First-principles data

* a-InGaZnO (In:Ga:Zn = 2:1:1), O atom (neighbours Zn at 1.90 Å (which has 4 O), Zn at 1.96 Å (4 O), Zn at 1.97 Å (3 O), In at 2.19 Å (6 O); H at 2.14 Å; 2.02 Å from the defect) at an O vacancy with one H 3.1 Å away (charge -1; as H on metal; the missing O was bonded to 1 Ga and 2 Zn; the metals nearest to the vacant site are Zn at 1.6 Å, Ga at 1.6 Å, Zn at 2.2 Å, Zn at 2.6 Å and In at 3.3 Å): LAK ΔSCF on r2SCAN geometries (remark: not checked against measurements; a learned potential made the glass; the structure isn't a minimum in HSE06; it may ionize in a larger cell; metals trap two of the electrons, and in HSE06 such forms are almost never as stable as charge +1; without the cell's charged background, about 0.2 eV higher per unit of positive charge) O 1s core-level binding energy shift relative to the O average in the defect-free film -0.57 eV
* all-amorphous Al₂O₃-on-InGaZnO₄ stack, O atom (bonded to 2 Al at 1.75 to 1.76 Å and 1 Ga at 1.94 Å; 3.9 Å from the defect's centre; 1.2 Å into the amorphous Al2O3 from the interface) at an O vacancy with 2 N in place of 2 O beside it (charge +2; 0.8 Å into the amorphous InGaZnO4 from the interface) in a stack: r2SCAN ΔSCF on HSE06 geometries (remark: atoms' shifts narrowly missed their lab check; one small model of the interface; includes a wider rearrangement of the stack) O 1s binding energy shift relative to the average inside the defect-free amorphous Al₂O₃ 0.39 eV
* a-Al₂O₃/β-Ga₂O₃(2̄01), O atom (bonded to 3 Al at 1.71 to 1.95 Å; 2.1 Å from the defect's centre; 0.9 Å into the amorphous Al2O3 from the interface) at an O vacancy (charge +2; 1.9 Å into the amorphous Al2O3 from the interface) in a stack: PBEsol ΔSCF on HSE06 geometries (remark: atoms' shifts narrowly missed their lab check; one small model of the interface; the glass has partly ordered; includes this model's interface dipole) EB shift of O 1s referenced to the mean line in β-Ga₂O₃ without the defect 0.78 eV, initial-state part of the O 1s shift (relative to the mean line inside the β-Ga2O3 without the defect) -0.08 eV, final-state (screening) part of the O 1s shift (relative to the mean line inside the β-Ga2O3 without the defect) 0.86 eV
* amorphous HfO2 on monolayer WS2, O atom (bonded to 1 O at 1.44 Å and 3 Hf at 2.30 to 2.32 Å; 1.4 Å from the defect's centre; 3.2 Å into the amorphous HfO2 from the interface) at an O dangling bond (backed by one Hf) (charge +1; 2.5 Å into the amorphous HfO2 from the interface) in a stack: PBEsol ΔSCF on HSE06+D3(BJ) geometries (remark: atoms' shifts narrowly missed their lab check; one small model of the interface; atoms move off their sites) change in the same atom's O 1s binding energy on introducing the defect 2.91 eV, initial-state part of the defect-induced O 1s BE shift (same atom, with vs. without the defect) 2.81 eV, final-state component of the O 1s CLS vs. the same atom in the defect-free cell 0.10 eV
* all-amorphous HfO₂-on-Al₂O₃ stack, O atom (bonded to 3 Al at 1.76 to 1.95 Å; 3.8 Å from the defect's centre; 5.6 Å into the amorphous Al2O3 from the interface) at interstitial H (charge +1; 4.9 Å into the amorphous Al2O3 from the interface) in a stack: r2SCAN ΔSCF on HSE06 geometries (remark: atoms' shifts narrowly missed their lab check; one small model of the interface) O 1s binding energy shift relative to the average inside the defect-free amorphous Al₂O₃ 0.60 eV
* hafnium silicate [I4₁/amd], V_Si-F_O associate, charge -3, atom: O with 2 Hf at 1.92 to 1.97 Å, 1.8 Å from the defect: HSE06 ΔSCF on r2SCAN geometries (remark: such values missed their lab check) binding-energy shift of the O 1s photoemission peak from its position in the defect-free material -3.22 eV
* all-amorphous HfO₂-on-In₂O₃ stack, O atom (bonded to 3 In at 2.04 to 2.11 Å; 2.9 Å from the defect's centre; 3.2 Å into the amorphous In2O3 from the interface) at an In vacancy with added 3 H (charge 0; 3.4 Å into the amorphous In2O3 from the interface) in a stack: r2SCAN ΔSCF on HSE06 geometries (remark: atoms' shifts narrowly missed their lab check; one small model of the interface; includes a wider rearrangement of the stack) change in the same atom's O 1s binding energy on introducing the defect -0.14 eV
* amorphous oxide of Ga and Zn in the atomic ratio 1:1, O atom (neighbours Zn at 1.89 Å (which has 3 O), Zn at 1.91 Å (3 O), Zn at 1.95 Å (4 O), Zn at 2.13 Å (4 O); 2.73 Å from the defect) at an O vacancy (charge +2; the missing O was bonded to 1 Ga and 2 Zn; nearest metals Ga at 2.3 Å, Zn at 2.4 Å, Zn at 2.9 Å, Ga at 2.9 Å and Ga at 3.1 Å): LAK ΔSCF on r2SCAN geometries (remark: not checked against measurements; a learned potential made the glass; without the cell's charged background, about 0.2 eV higher per unit of positive charge) O 1s core-level binding energy shift relative to the O average in the defect-free film 0.08 eV